Zr4CdGa in I422, +2% uniaxial strain along [110], other dimensions held / DFT-PBEsol / density of states within about 0.2 eV of the Fermi level 0.999 states/eV per atom / energy relative to the unstrained cell 4.159 meV/atom / uniaxial stress, positive in tension 3.206 GPa
La6LuScO2 in Fm-3m / DFT-r2SCAN / volume 27.3 Å³/atom
Nb2CrMn in Fm-3m / DFT-r2SCAN (remark: doubtful) / mean Fermi velocity 3.978 10⁵ m/s
SrCaSb4 in P-1, +0.5% (001) biaxial strain / DFT-PBEsol (remark: without LO-TO splitting) / highest zone-center phonon frequency 173 cm-1
B4NPAs2 in P-4m2 / TASK / hole mass (harmonic mean over directions) 0.242 m_e
Cd3Al2GaSb3Te3 in Cm / DFT-PBEsol / mean electron effective mass 0.05 m_e
AlBP2 in P-4m2, -1.5% uniaxial deformation along [110] / PBEsol+D3(BJ) / calculated smallest direct gap 0.489 eV
Y4N3 in Pm-3m / optB88-vdW / formation energy -1.65 eV/atom
HfMo5 in P4/mmm / TPSS / density of states within about 0.2 eV of the Fermi level 0.523 states/eV per atom
titanium orthosilicate in C222_1 / WC (remark: doubtful: it includes the strain energy of another functional's geometry) / formation energy -2.88 eV/atom
PbAt2 in P6_3mc, +1.2% uniaxial deformation along [11-20] / DFT (LDA) (remark: without LO-TO splitting) / highest zone-center phonon frequency 114 cm-1
TiCu2Ga in F-43m / DFT-r2SCAN / formation energy -0.21 eV/atom